DFT results

* N on O's site in amorphous In-Ga-Zn oxide (In:Ga:Zn = 3:1:2), at an O site originally bonded to Ga at 1.85 Å, Zn at 2.02 Å, Zn at 2.05 Å, In at 2.11 Å: HSE06 hybrid DFT (remark: a learned potential made the glass; not checked against measurements, and a related check on crystals missed; one site in one model) reaction energy of filling the O vacancy (negative if favourable) (from ½N2, charge 0 when empty and -1 when filled, Fermi level at the conduction band minimum) 1.05 eV, reaction energy of filling the O vacancy (negative if favourable) (from ½N2, charge +2 when empty and -1 when filled, Fermi level at the conduction band minimum) 1.65 eV
* F on O's site in amorphous InGaZnO4 of low density (4.75 g/cm³), at an O site originally bonded to Ga at 1.84 Å, Ga at 2.02 Å, In at 2.25 Å, Zn at 2.35 Å: DD-PBE0 (remark: a learned potential made the glass; not checked against measurements; one site in one model) reaction energy of filling the O vacancy (negative if favourable) (from ½F2, charge 0 when empty and +1 when filled, Fermi level at the conduction band minimum) -4.30 eV
* F_O in a-Ga2O3, averaged over sites: HSE06 (relaxed in HSE06) (remark: a learned potential made the glass; not checked against measurements) reaction energy of filling the O vacancy (negative if favourable) (from ½F2, charge 0 when empty and +1 when filled, Fermi level at the conduction band minimum) -3.57 eV, reaction energy of filling the O vacancy (negative if favourable) (from ½F2, charge +2 when empty and +1 when filled, Fermi level at the conduction band minimum) -5.27 eV
* one Cl atom replacing one O atom in amorphous In-Ga-Zn oxide (In:Ga:Zn atomic ratio 1:3:2), averaged over sites: HISS (remark: a learned potential made the glass; not checked against measurements) reaction energy of filling the O vacancy (negative if favourable) (from ½Cl2, charge 0 when empty and +1 when filled, Fermi level at the conduction band minimum) -0.85 eV, reaction energy of filling the O vacancy (negative if favourable) (from ½Cl2, charge +2 when empty and +1 when filled, Fermi level at the conduction band minimum) -2.26 eV
* one N atom replacing one O atom in amorphous In-Ga-Zn oxide (In:Ga:Zn atomic ratio 10:1:1), O site, first-shell In at 2.15, 2.15, 2.21 and 2.21 Å in the undefected cell: HISS (remark: a learned potential made the glass; not checked against measurements, and a related check on crystals missed; one site in one model) reaction energy of filling the O vacancy (negative if favourable) (from ½N2, charge 0 when empty and -1 when filled, Fermi level at the conduction band minimum) -0.51 eV, reaction energy of filling the O vacancy (negative if favourable) (from ½N2, charge +2 when empty and -1 when filled, Fermi level at the conduction band minimum) -1.51 eV
* one F atom replacing one O atom in amorphous In-Ga-Zn oxide (In:Ga:Zn atomic ratio 5:1:6), where the removed O had bonds to Zn (2.02 and 2.24 Å) and In (2.14 and 2.36 Å): HSE06 (relaxed in HSE06) (remark: a learned potential made the glass; not checked against measurements; one site in one model) reaction energy of filling the O vacancy (negative if favourable) (from ½F2, charge 0 when empty and +1 when filled, Fermi level at the conduction band minimum) -4.38 eV, reaction energy of filling the O vacancy (negative if favourable) (from ½F2, charge +2 when empty and +1 when filled, Fermi level at the conduction band minimum) -4.24 eV
* one F atom replacing one O atom in amorphous In-Ga-Zn oxide (In:Ga:Zn atomic ratio 2:1:2), averaged over sites: HSE06 (relaxed in HSE06) (remark: a learned potential made the glass; not checked against measurements; the sites that gave a value needn't be typical) reaction energy of filling the O vacancy (negative if favourable) (from ½F2, charge 0 when empty and +1 when filled, Fermi level at the conduction band minimum) -4.42 eV
* Cl dopant at the O site of amorphous In-Ga-O with cation ratio In:Ga = 1:1, original O-site coordination: 1 Ga + 2 In at 1.83, 2.09 and 2.10 Å, respectively: DD-PBE0 (remark: a learned potential made the glass; not checked against measurements; one site in one model) reaction energy of filling the O vacancy (negative if favourable) (from ½Cl2, charge 0 when empty and +1 when filled, Fermi level at the conduction band minimum) -1.42 eV, reaction energy of filling the O vacancy (negative if favourable) (from ½Cl2, charge +2 when empty and +1 when filled, Fermi level at the conduction band minimum) -1.58 eV
* F dopant at the O site of amorphous In-Ga-O with cation ratio In:Ga = 1:2, site: O, original bonds: O–Ga 1.81 Å, O–Ga 1.86 Å, O–In 2.06 Å: HSE06 hybrid DFT (remark: a learned potential made the glass; not checked against measurements; one site in one model) reaction energy of filling the O vacancy (negative if favourable) (from ½F2, charge 0 when empty and +1 when filled, Fermi level at the conduction band minimum) -3.68 eV, reaction energy of filling the O vacancy (negative if favourable) (from ½F2, charge +2 when empty and +1 when filled, Fermi level at the conduction band minimum) -4.72 eV
* one N atom replacing one O atom in amorphous In-Ga-Zn oxide (In:Ga:Zn atomic ratio 1:1:2), O site, pre-defect nearest-neighbor distances 1.94 Å (Zn), 2.00 Å (Zn), 2.12 Å (In), 2.14 Å (Ga): HISS (remark: a learned potential made the glass; not checked against measurements, and a related check on crystals missed; one site in one model) reaction energy of filling the O vacancy (negative if favourable) (from ½N2, charge 0 when empty and -1 when filled, Fermi level at the conduction band minimum) -0.57 eV, reaction energy of filling the O vacancy (negative if favourable) (from ½N2, charge +2 when empty and -1 when filled, Fermi level at the conduction band minimum) -2.40 eV
* one F atom replacing one O atom in amorphous In-Ga-Zn oxide (In:Ga:Zn atomic ratio 3:2:1), O site originally coordinated by two Ga at 1.98 and 2.11 Å and two In at 2.12 and 2.19 Å: r2SCAN meta-GGA (remark: a learned potential made the glass; not checked against measurements; one site in one model) reaction energy of filling the O vacancy (negative if favourable) (from ½F2, charge 0 when empty and +1 when filled, Fermi level at the conduction band minimum) -4.69 eV, reaction energy of filling the O vacancy (negative if favourable) (from ½F2, charge +2 when empty and +1 when filled, Fermi level at the conduction band minimum) -4.50 eV
* one N atom replacing one O atom in amorphous In-Ga-Zn oxide (In:Ga:Zn atomic ratio 4:1:1), at the oxygen site whose three bonds to indium measured 2.07, 2.10 and 2.23 Å before defect formation: HISS (remark: a learned potential made the glass; not checked against measurements, and a related check on crystals missed; one site in one model) reaction energy of filling the O vacancy (negative if favourable) (from ½N2, charge 0 when empty and -1 when filled, Fermi level at the conduction band minimum) 0.79 eV, reaction energy of filling the O vacancy (negative if favourable) (from ½N2, charge +2 when empty and -1 when filled, Fermi level at the conduction band minimum) 0.71 eV
* N on O's site in amorphous Ga-Zn oxide (Ga:Zn = 5:1), at an O site originally bonded to Ga at 1.85 Å, Ga at 1.85 Å, Ga at 1.89 Å: HISS (remark: a learned potential made the glass; not checked against measurements, and a related check on crystals missed; one site in one model) reaction energy of filling the O vacancy (negative if favourable) (from ½N2, charge 0 when empty and -1 when filled, Fermi level at the conduction band minimum) -1.34 eV, reaction energy of filling the O vacancy (negative if favourable) (from ½N2, charge +2 when empty and -1 when filled, Fermi level at the conduction band minimum) -2.24 eV
* F on O's site in amorphous Ga-Zn oxide (Ga:Zn = 1:5), at an O site originally bonded to Ga at 1.82 Å, Zn at 1.96 Å, Zn at 2.02 Å, Zn at 2.38 Å: HSE06 (relaxed in HSE06) (remark: a learned potential made the glass; not checked against measurements; one site in one model) reaction energy of filling the O vacancy (negative if favourable) (from ½F2, charge 0 when empty and +1 when filled, Fermi level at the conduction band minimum) -3.72 eV, reaction energy of filling the O vacancy (negative if favourable) (from ½F2, charge +2 when empty and +1 when filled, Fermi level at the conduction band minimum) -5.25 eV
* N dopant at the O site of amorphous In-Zn-O with cation ratio In:Zn = 1:3, O site originally coordinated by three Zn at 1.97, 1.99 and 2.06 Å and one In at 2.22 Å: HSE06 (relaxed in HSE06) (remark: a learned potential made the glass; not checked against measurements, and a related check on crystals missed; one site in one model) reaction energy of filling the O vacancy (negative if favourable) (from ½N2, charge 0 when empty and -1 when filled, Fermi level at the conduction band minimum) 0.02 eV, reaction energy of filling the O vacancy (negative if favourable) (from ½N2, charge +2 when empty and -1 when filled, Fermi level at the conduction band minimum) 0.44 eV
* one N atom replacing one O atom in amorphous In-Ga-Zn oxide (In:Ga:Zn atomic ratio 1:4:1), at the oxygen site whose three bonds to gallium measured 1.80, 1.81 and 2.03 Å before defect formation: HSE06 hybrid DFT (remark: a learned potential made the glass; not checked against measurements, and a related check on crystals missed; one site in one model) reaction energy of filling the O vacancy (negative if favourable) (from ½N2, charge 0 when empty and -1 when filled, Fermi level at the conduction band minimum) 1.03 eV, reaction energy of filling the O vacancy (negative if favourable) (from ½N2, charge +2 when empty and -1 when filled, Fermi level at the conduction band minimum) -1.24 eV
* N dopant at the O site of amorphous In-Zn-O with cation ratio In:Zn = 1:1, O site originally coordinated by three Zn at 1.92, 1.96 and 2.04 Å and one In at 2.21 Å: HSE06 hybrid DFT (remark: a learned potential made the glass; not checked against measurements, and a related check on crystals missed; one site in one model) reaction energy of filling the O vacancy (negative if favourable) (from ½N2, charge 0 when empty and -1 when filled, Fermi level at the conduction band minimum) 1.16 eV, reaction energy of filling the O vacancy (negative if favourable) (from ½N2, charge +2 when empty and -1 when filled, Fermi level at the conduction band minimum) 2.00 eV
* N dopant at the O site of amorphous In-Ga-O with cation ratio In:Ga = 3:1, original O-site coordination: 1 Ga + 2 In at 1.82, 2.23 and 2.24 Å, respectively: HSE06 (relaxed in HSE06) (remark: a learned potential made the glass; not checked against measurements, and a related check on crystals missed; one site in one model) reaction energy of filling the O vacancy (negative if favourable) (from ½N2, charge 0 when empty and -1 when filled, Fermi level at the conduction band minimum) 0.47 eV, reaction energy of filling the O vacancy (negative if favourable) (from ½N2, charge +2 when empty and -1 when filled, Fermi level at the conduction band minimum) 0.30 eV
* N dopant at the O site of amorphous In-Zn-O with cation ratio In:Zn = 2:1, at the oxygen site whose three bonds to indium measured 2.09, 2.09 and 2.12 Å before defect formation: HSE06 (relaxed in HSE06) (remark: a learned potential made the glass; not checked against measurements, and a related check on crystals missed; one site in one model; includes a lasting rearrangement of the glass) reaction energy of filling the O vacancy (negative if favourable) (from ½N2, charge 0 when empty and -1 when filled, Fermi level at the conduction band minimum) 1.74 eV, reaction energy of filling the O vacancy (negative if favourable) (from ½N2, charge +2 when empty and -1 when filled, Fermi level at the conduction band minimum) 2.78 eV
* F dopant at the O site of amorphous In-Ga-O with cation ratio In:Ga = 2:1, O site, first-shell In at 2.12, 2.15, 2.24 and 2.26 Å in the undefected cell: HSE06 hybrid DFT (remark: a learned potential made the glass; not checked against measurements; one site in one model) reaction energy of filling the O vacancy (negative if favourable) (from ½F2, charge 0 when empty and +1 when filled, Fermi level at the conduction band minimum) -4.67 eV, reaction energy of filling the O vacancy (negative if favourable) (from ½F2, charge +2 when empty and +1 when filled, Fermi level at the conduction band minimum) -4.49 eV
* one F atom replacing one O atom in amorphous In-Ga-Zn oxide (In:Ga:Zn atomic ratio 2:1:1), where the host O had one 1.94 Å bond to Zn and three bonds to In of 2.12, 2.14 and 2.19 Å: HSE06 hybrid DFT (remark: a learned potential made the glass; not checked against measurements; one site in one model) reaction energy of filling the O vacancy (negative if favourable) (from ½F2, charge 0 when empty and +1 when filled, Fermi level at the conduction band minimum) -4.27 eV, reaction energy of filling the O vacancy (negative if favourable) (from ½F2, charge +2 when empty and +1 when filled, Fermi level at the conduction band minimum) -4.55 eV
* one F atom replacing one O atom in amorphous In-Ga-Zn oxide (In:Ga:Zn atomic ratio 1:2:1), O site, original bond lengths 1.99 Å (Zn), 2.16 Å (In), 2.18 Å (Ga), 2.23 Å (In): HISS (remark: a learned potential made the glass; not checked against measurements; one site in one model) reaction energy of filling the O vacancy (negative if favourable) (from ½F2, charge 0 when empty and +1 when filled, Fermi level at the conduction band minimum) -4.75 eV, reaction energy of filling the O vacancy (negative if favourable) (from ½F2, charge +2 when empty and +1 when filled, Fermi level at the conduction band minimum) -6.08 eV